{"formula": "ZnAl2", "sg": "P-3m1", "xc": "MACE-MPA-0 (machine-learned potential)", "V/N [Å^3/atom]": 16.2}